Calculated properties

Crystal & Symmetry & Functional & Remark & Magnetic moment [μB per atom] \\
\hline
Ni2Te3O8 & C2/c & r2SCAN+U & - & 0.00 \\
YTa2N4 & Pnma & r2SCAN & - & 0.00 \\
Sn3Pd & Cmce & r2SCAN & - & 0.00 \\
Ni3Tl2S4 & Fmmm & r2SCAN & - & 0.00 \\
ordered Cd0.8Zn0.2S & R3m & r2SCAN & - & 0.00 \\
AlVB & Cmcm & r2SCAN & the magnetic order is undecided & 0.07 \\
CdBiSe2Br & Pnma & r2SCAN+rVV10 & - & 0.00 \\
Mg2K2O3 & P2_1/c & r2SCAN & - & 0.00 \\
MgTb2 & I4/mmm & r2SCAN & 4f moments left out & 0.27 \\
Ta2Mn3Si & P63/mmc & r2SCAN & - & 0.00 \\
Ga10NiCe2 & I4/mmm & r2SCAN & the magnetic order is undecided & 0.00 \\
ordered Ga0.875Al0.125As & F-43m & HSE06 & - & 0.00 \\
ordered Bi2Te1.5S1.5 & R3m & vdW-DF3-opt2 & - & 0.00 \\
AlSm2Ge3 & Pnma & r2SCAN & 4f moments left out & 0.00 \\
TbPt4Ag & Cmmm & r2SCAN & 4f moments left out & 0.00 \\
In2CdGeAs4 & I-42m & HSEsol & - & 0.00 \\
V24GaBi7O72 & C2 & r2SCAN & - & 0.00 \\
Al2Zn & P-3m1 & r2SCAN & - & 0.00 \\
CaNiSi & P21/c & r2SCAN & - & 0.00 \\
double perovskite CrMn2SbO6 & - & r2SCAN+U+rVV10 & - & 0.00 \\
Pb2Mg(BO3)2 & C2/c & r2SCAN & - & 0.00 \\
ordered Ga0.5Al0.5Cl2 & Pnna & r2SCAN+rVV10 & - & 0.00 \\
Nb32Mg15PbO96 & C2 & r2SCAN & - & 0.00 \\
MoTe2 & P-6m2 & rev-vdW-DF2 & - & 0.00 \\